DFT results

When tetragonal TaYN2O (space group No. 99) is calculated with r2SCAN meta-GGA, the electron effective mass m* is 0.27 m_e. When cubic AgV3 (space group No. 221) (P = 2.5 GPa) is calculated with LDA (VWN), the electronic density of states near the Fermi level (within about 0.2 eV) is 1.666 states/eV per atom and the mean Fermi speed is 2.418 10⁵ m/s. We ran r2SCAN meta-GGA on Mg3STe2 (space group P3m1) and found that its formation energy from the elements is -1.20 eV atom⁻¹. When trigonal Ga2Mn2Si (space group No. 164) (-1% biaxial strain parallel to (0001)) is calculated with DFT (PBEsol), the E(ε) − E(0) is 3.244 meV/atom and the average of the two in-plane principal stresses (tension taken as positive) is -3.601 GPa.